With r2SCAN+rVV10, we obtain for (benzene)(1,3-cyclohexadiene)ruthenium adsorbed on Si(100)-(2×1), with one OH and one H on each dimer, and every OH on the same side of the row (coverage 0.85 per nm², intact) (remark: not checked against measurements) an adsorption energy (negative if bound) of -0.82 eV. Calculations on Mo(NMe2)4 adsorbed on bare β-Mo2N(001) (coverage 0.69 per nm², intact) with rev-vdW-DF2 (remark: the same calculation in r2SCAN+rVV10 missed its lab check; the surface is metastable, as it has a lower form) yield an adsorption energy (negative if bound) of -3.84 eV.